| Formula | Case | Theory | Remark | Binding energy of the W 4f7/2 photoemission line (zero at the Fermi level, calibrated using one measured line) [eV] | W 4f7/2 core-level shift with respect to the substrate line [eV] | Initial-state component of the W 4f7/2 binding energy shift with respect to the substrate line [eV] | Final-state contribution to the W 4f7/2 core-level shift relative to the substrate peak [eV] |
|---|---|---|---|---|---|---|---|
| W(110)-(2×1) with 0.5 ML of O in threefold hollow sites | surface W atom (bonded to H, 2 O and 10 W; 1.1 Å below the adsorbate-free surface's top heavy atom) beside the adsorbed product of the step NH3 → NH2* + H* (NH3 dissociates at a bond to H), surface coverage 0.88 nm⁻² | r2SCAN ΔSCF on r2SCAN+rVV10 geometries | its lab check passed, but had no case like this; the product may have lower forms | 31.80 | 0.41 | 0.48 | -0.07 |